amorphous MoO$_3$ with 4.1 OH/nm² (model of the native oxide on Mo), MoCl5 adsorbed on a full inhibitor layer of aniline (bound by aniline + OH* → C6H6N* + H2O; 2.7 per nm²), surface cell area 1.46 nm² / rev-vdW-DF2//r2SCAN+rVV10 (remark: not checked against measurements; one patch of a glass that a learned potential made) / molecular adsorption energy (negative if bound) -1.04 eV